First-principles data

Formula	Case	Theory	Remark	QCC C_Q for Zn-67 [MHz]
low-density a-InGaZnO4 model with ρ = 4.75 g·cm⁻³	Zn atom (bonded to 4 O at 1.89 to 1.96 Å), pristine, quenched model 5	HSE06 on r²SCAN geometries	such values missed their lab check; a learned potential made the glass	10.3